Computed values

Mn4FeAl5 [P4/mmm] by PET-OMat-S (machine-learned potential) (remark: doubtful: it relaxed to a cell whose proportions differ from the given one's by over 8%) -> stiffness matrix element C44 119.6 GPa, Poisson's ratio ν_H in the Hill approximation 0.264, longitudinal wave speed c_L in a polycrystal 6.889 km/s, S-wave velocity of the polycrystalline material 3.902 km/s, Debye temperature from elastic constants 549.2 K
CdPbSeTe [P4/nmm], 1 GPa by MS-B86bl (remark: doubtful) -> R at 589 nm 55.96 %, n at 589 nm 5.079, optical extinction coefficient at a wavelength of 589 nm 3.029
ordered Hf0.5Zr0.5IrCoCd [P-4m2] by DFT-r2SCAN -> stiffness matrix element C33 242.8 GPa, stiffness matrix element C44 97.89 GPa, Poisson's ratio ν_H in the Hill approximation 0.332, longitudinal wave speed c_L in a polycrystal 4.640 km/s, S-wave velocity of the polycrystalline material 2.327 km/s, Debye temperature from elastic constants 308.8 K
CaZnSSe [R3m] by DFT-PBEsol -> mass density 3.423 g/cm^3, average nearest-neighbor distance ⟨d_NN⟩ 2.444 angstrom, cell length a 4.162 angstrom, lattice constant c 21.00 angstrom, average Ca-site bond length (4 nearest neighbors) 2.683 angstrom